## HgV2O6 [Amm2]
B3PW91 results
calculated Eg: 3.09 eV

## NbWPtCu [Pmm2], pressure: 8 GPa
r2SCAN results
V/N: 14.6 Å3/atom

## AsOF [P21/c]
HSE06+D3(BJ) results
calculated Eg: 5.36 eV

## Ni4Sn3Sb [Pmm2]
LDA results
calculated Eg: 0.00 eV